{"compound": "Cs3AsF7", "space_group": "P4/mbm, tetragonal", "method": "r2SCAN shifted to the HSE06 gap", "computed onset above band gap [eV]": 0.08, "onset of direct absorption at 10 per μm [eV]": 1.91, "direct absorption at 589 nm [per μm]": 0.00, "efficiency of an ideal solar cell 0.5 μm thick by direct absorption [%]": 2.7}
{"compound": "Li2NbP2O8", "space_group": "Pnnm, orthorhombic", "method": "r2SCAN shifted to the HSE06 gap", "computed onset above band gap [eV]": 0.10, "onset of direct absorption at 10 per μm [eV]": 3.50, "direct absorption at 589 nm [per μm]": 0.00, "efficiency of an ideal solar cell 0.5 μm thick by direct absorption [%]": 9.6}
{"compound": "silver indium ditelluride", "space_group": "Pna2_1, orthorhombic", "method": "r2SCAN+rVV10 shifted to the HSE06 gap", "computed onset above band gap [eV]": 0.09, "onset of direct absorption at 10 per μm [eV]": 2.28, "direct absorption at 589 nm [per μm]": 7.8, "efficiency of an ideal solar cell 0.5 μm thick by direct absorption [%]": 29.9}
{"compound": "FeSrO2I", "space_group": "C2/m, monoclinic", "method": "r2SCAN+U shifted to the HSE06 gap", "computed onset above band gap [eV]": 0.69, "onset of direct absorption at 10 per μm [eV]": 3.57, "direct absorption at 589 nm [per μm]": 0.00, "efficiency of an ideal solar cell 0.5 μm thick by direct absorption [%]": 3.0}
{"compound": "Sn5Rb6I6F10", "space_group": "C2/m, monoclinic", "method": "r2SCAN+rVV10 shifted to the HSE06 gap", "computed onset above band gap [eV]": 0.00, "onset of direct absorption at 10 per μm [eV]": 2.16, "direct absorption at 589 nm [per μm]": 0.00, "efficiency of an ideal solar cell 0.5 μm thick by direct absorption [%]": 19.3}
{"compound": "Hg2InAlCl4", "space_group": "Cm", "method": "r2SCAN+rVV10 shifted to the HSE06 gap", "computed onset above band gap [eV]": 0.15, "onset of direct absorption at 10 per μm [eV]": 1.31, "direct absorption at 589 nm [per μm]": 17, "efficiency of an ideal solar cell 0.5 μm thick by direct absorption [%]": 27.5}
{"compound": "scandium rhodium plutonium oxide Sc2RhPuO8", "space_group": "Cmmm, orthorhombic", "method": "r2SCAN shifted to the HSE06 gap", "computed onset above band gap [eV]": 0.43, "onset of direct absorption at 10 per μm [eV]": 2.41, "direct absorption at 589 nm [per μm]": 5.1, "efficiency of an ideal solar cell 0.5 μm thick by direct absorption [%]": 20.5}
{"compound": "strontium nitride fluoride", "space_group": "R3m, rhombohedral", "method": "r2SCAN shifted to the HSE06 gap", "computed onset above band gap [eV]": 0.14, "onset of direct absorption at 10 per μm [eV]": 3.25, "direct absorption at 589 nm [per μm]": 0.00, "efficiency of an ideal solar cell 0.5 μm thick by direct absorption [%]": 9.9}
{"compound": "cerium europium tantalum oxide CeEu2TaO6", "space_group": "P2_1/c, monoclinic", "method": "r2SCAN+U shifted to the HSE06 gap", "computed onset above band gap [eV]": 0.06, "onset of direct absorption at 10 per μm [eV]": 2.38, "direct absorption at 589 nm [per μm]": 0.00, "efficiency of an ideal solar cell 0.5 μm thick by direct absorption [%]": 18.0}
{"compound": "barium zirconium trisulfide", "space_group": "Cc, monoclinic", "method": "r2SCAN+rVV10 shifted to the HSE06 gap", "computed onset above band gap [eV]": 0.04, "onset of direct absorption at 10 per μm [eV]": 1.84, "efficiency of an ideal solar cell 0.5 μm thick by direct absorption [%]": 29.4}
{"compound": "C32H22CuF2N6S4", "space_group": "C2/m", "method": "r2SCAN+rVV10 shifted to the HSE06 gap", "computed onset above band gap [eV]": 0.60, "onset of direct absorption at 10 per μm [eV]": 3.06, "direct absorption at 589 nm [per μm]": 0.0087, "efficiency of an ideal solar cell 0.5 μm thick by direct absorption [%]": 8.6}
{"compound": "TlKGeS3", "space_group": "C2/m, monoclinic", "method": "r2SCAN+rVV10 shifted to the HSE06 gap", "computed onset above band gap [eV]": 0.55, "onset of direct absorption at 10 per μm [eV]": 3.24, "direct absorption at 589 nm [per μm]": 0.00, "efficiency of an ideal solar cell 0.5 μm thick by direct absorption [%]": 4.0}
{"compound": "NaTl2PSe4", "space_group": "I-42m", "method": "r2SCAN+rVV10 shifted to the HSE06 gap", "computed onset above band gap [eV]": 0.42, "onset of direct absorption at 10 per μm [eV]": 2.60, "direct absorption at 589 nm [per μm]": 3.1, "efficiency of an ideal solar cell 0.5 μm thick by direct absorption [%]": 18.3}
{"compound": "elemental silicon", "space_group": "Pbam, orthorhombic", "method": "r2SCAN shifted to the HSE06 gap", "computed onset above band gap [eV]": 0.64, "onset of direct absorption at 10 per μm [eV]": 2.80, "direct absorption at 589 nm [per μm]": 0.78, "efficiency of an ideal solar cell 0.5 μm thick by direct absorption [%]": 15.2}
{"compound": "rubidium barium indium phosphide RbBaInP2", "space_group": "C2/m, monoclinic", "method": "r2SCAN+rVV10 shifted to the HSE06 gap", "computed onset above band gap [eV]": 0.10, "onset of direct absorption at 10 per μm [eV]": 2.22, "direct absorption at 589 nm [per μm]": 8.9, "efficiency of an ideal solar cell 0.5 μm thick by direct absorption [%]": 28.1}
{"compound": "thallium strontium titanium chloride TlSrTiCl6", "space_group": "Cc, monoclinic", "method": "r2SCAN+U+rVV10 shifted to the HSE06 gap", "computed onset above band gap [eV]": 0.19, "onset of direct absorption at 10 per μm [eV]": 4.70, "direct absorption at 589 nm [per μm]": 0.00, "efficiency of an ideal solar cell 0.5 μm thick by direct absorption [%]": 2.4}